DFT results

Ga<sub>6</sub>AlN<sub>2</sub>As<sub>5</sub> (No. 8) by PBEsol0 (remark: doubtful: the step to a band edge, which was taken from another method's bands, may not hold here) => calculated E<sub>g</sub> 0.0 eV
InGa<sub>3</sub>O<sub>6</sub> (No. 8) by LDA => ΔH<sub>f</sub> -2.1 eV/atom
Ta<sub>4</sub>NbCr<sub>3</sub>C<sub>4</sub> (No. 6) by PBEsol => V/N 12 Å3/atom
FeCo<sub>2</sub>Ni (No. 123) by MACE-MPA-0 (machine-learned potential) => minimum optical phonon frequency ω<sub>min</sub> at the Γ point (imaginary modes negative) 153.4 cm-1
La2LuAl3O9 (P-3m1) by r²SCAN+rVV10 => reciprocal of the direction-averaged inverse hole effective mass 0.849 m0
WSe<sub>3</sub> (No. 191) by r2SCAN (remark: doubtful: it includes the strain energy of another functional's geometry) => relative energy vs. the P4/ncc polymorph 300.4 meV per atom
antifluorite Rb<sub>2</sub>S (No. 225), under 3 GPa pressure by PBE+D3(BJ) (remark: without LO-TO splitting) => highest-frequency Γ mode without LO–TO splitting 188 cm-1
MnTiCl6, sheet, +2.4% biaxial strain in its plane by r2SCAN => maximum local spin moment 4.465 μB
LiNi<sub>2</sub>SnF<sub>9</sub> (No. 66) by r2SCAN => maximum local spin moment 1.760 μB
Cd<sub>2</sub>SSe (No. 8) by SCAN => reciprocal of the direction-averaged inverse hole effective mass 0.344 m0
rock salt GeS by PBE => K<sub>0</sub> 65 GPa; vs experimental value: GeS (alpha-SnS type, Pnma): bulk modulus = 40.7 GPa
TiV2W3N6 (Imm2), -3% uniaxial strain along [001] by r2SCAN => DOS near E<sub>F</sub> (about ±0.4 eV) 0.356 states/eV per atom, strain energy 17.33 meV per atom, longitudinal stress in uniaxial tension (+) or compression (−) -19.25 GPa
IrMn (No. 12), (001) in-plane biaxial strain of +1.5% by PBEsol => magnetic moment per atom 0.0 μ_B/atom
In3GaN4 (P3m1), +1.6% uniaxial strain along [0001] by PBE => average lateral strain -0.400 %
Zr<sub>2</sub>NSe (No. 123) by PBE => DOS near E<sub>F</sub> (about ±0.2 eV) 0.611 states/eV per atom, Fermi-surface average of v<sub>F</sub> 7.055 10⁵ m/s
SnS2 (Fd-3m), -0.5% biaxial strain in the (001) plane by CHGNet 0.3.0 (machine-learned potential) => strain energy 0.089 meV per atom, average in-plane stress (tensile positive) -0.123 GPa